formula, symmetry, method, result
langasite-type Sr3Fe3SbSi2O14, -, r²SCAN+U, magnitude of the Fe spin magnetic moment with spin-orbit coupling 3.83 μ_B; net spin moment with SOC 5.00 μB per formula unit
MnHfSe4, "P2/m, #10", r²SCAN+rVV10, magnitude of the Mn spin magnetic moment with spin-orbit coupling 3.28 μ_B